tetragonal AlCdPt₆ [P4/mmm, tetragonal] | DFT (PBEsol) | density of states within about 0.2 eV of the Fermi level: 0.783 states/eV per atom | shear modulus (Hill average): 76.90 GPa | Young's modulus (Hill average): 208.2 GPa | elastic constant C11: 299.6 GPa | elastic constant C12: 211.8 GPa | elastic constant C13: 201.8 GPa
orthorhombic Cr₂Na₄O₅ [Fddd, orthorhombic] | DFT (r2SCAN) | calculated gap between filled and empty bands at the mesh's k-points, which can be wider than the band gap (0 if under 0.1 eV): 0.86 eV
trigonal ordered Ti₀.₅Hf₀.₅Mn₂ [P-3m1, trigonal] | SevenNet-0 (machine-learned potential) | volume: 13.4 Å³ per atom
monoclinic CuAu₆Fe₂ [C2/m, monoclinic] | DFT (LDA) | density of states within about 0.2 eV of the Fermi level: 0.945 states/eV per atom | spin polarisation near the Fermi level: -70.00 % | largest spin moment on one atom: 2.899 μB